ZnAg2Mg2 [C2/m]
functional: DFT (r2SCAN)
interband ε2 at 3 eV: 7.6
interband ε2 at 5 eV: 1.9

VAlNaF6 [P-31c]
functional: hybrid DFT (HSE06)
largest absolute integrated magnetization in any V atomic sphere: 2.29 μB